Simulation summary

r2SCAN gives an O atom (bonded to 2 In and 1 Zn; to 2 In, 1 Ga and 1 Zn without the defect; 2.53 Å from the defect) at an O vacancy (charge 0; the missing O was bonded to 1 In, 1 Ga and 2 Zn; nearest metals Ga at 1.7 Å, Zn at 1.8 Å, Zn at 2.3 Å, In at 2.4 Å and Zn at 3.2 Å) in InGaZnO$_{4}$ in the amorphous phase (remark: such values missed their lab check; a learned potential made the glass) a C_Q (e²qQ/h) of ¹⁷O of 3.61 MHz and an EFG tensor asymmetry of 0.30.